Simulation summary

W transport along the (112̄3)/[11̄00] symmetric tilt grain boundary in hexagonal close-packed Ru by DFT-PBEsol (remark: the same calculation in r2SCAN missed its lab check) → energy penalty for substitutional occupancy by W relative to its most stable state there 0.00 eV, energy of the W_Ru–v_Ru pair above the most favourable W configuration there 1.88 eV, relative energy of the W interstitial or interstitialcy, referenced to the most stable W state there 1.90 eV
W diffusion along the Σ11 [11̄0] symmetric tilt boundary with a (113) boundary plane in fcc Rh by DFT-PBEsol (remark: the same calculation in r2SCAN missed its lab check) → energy penalty for substitutional occupancy by W relative to its most stable state there 0.00 eV, energy of the W_Rh–v_Rh pair above the most favourable W configuration there 1.69 eV
GB diffusion of W in fcc Ir, Σ9 (221)[11̄0] symmetric tilt boundary by RPBE (remark: the same calculation in r2SCAN missed its lab check) → energy penalty for substitutional occupancy by W relative to its most stable state there 0.00 eV, energy of the W_Ir–v_Ir pair above the most favourable W configuration there 1.20 eV, relative energy of the W interstitial or interstitialcy, referenced to the most stable W state there 2.63 eV